DFT results

gaseous SiH2, name: silylene by binary-encounter-Bethe (BEB) theory on Hartree-Fock orbitals with an ωB97M-V threshold (remark: not checked against measurements) → position of the maximum in the electron ionisation cross-section 52 eV
gaseous CH3CCl3, name: 1,1,1-trichloroethane by binary-encounter-Bethe (BEB) theory on Hartree-Fock orbitals with an ωB97M-V threshold (remark: not checked against measurements) → position of the maximum in the electron ionisation cross-section 74 eV
gaseous tBu-amd, name: the neutral radical of the N,N'-di-tert-butylacetamidinato ligand by binary-encounter-Bethe (BEB) theory on Hartree-Fock orbitals with an ωB97M-V threshold (remark: not checked against measurements) → position of the maximum in the electron ionisation cross-section 78 eV
gaseous 4-MeOC6H4NH2, name: 4-methoxyaniline by binary-encounter-Bethe (BEB) theory on Hartree-Fock orbitals with an ωB97M-V threshold (remark: not checked against measurements) → position of the maximum in the electron ionisation cross-section 78 eV
gaseous AcOH, name: acetic acid by binary-encounter-Bethe (BEB) theory on Hartree-Fock orbitals with an ωB97M-V threshold (remark: not checked against measurements) → position of the maximum in the electron ionisation cross-section 92 eV
gaseous dmamp, name: 1-dimethylamino-2-methyl-2-propoxyl radical by binary-encounter-Bethe (BEB) theory on Hartree-Fock orbitals with an ωB97M-V threshold (remark: not checked against measurements) → position of the maximum in the electron ionisation cross-section 80 eV